{"compound": "a (11-24) grain boundary in Ru", "method": "r²SCAN (our DFT code, on a learned potential's structure)", "specific resistance AR [fΩ m²]": 0.6849}
{"compound": "Σ9(221) grain boundary in Cu with substitutional S at the loose site and a vacancy at the tight site", "method": "LDA (SIESTA, on a learned potential's structure, single-ζ)", "specific resistance AR [fΩ m²]": 0.7663}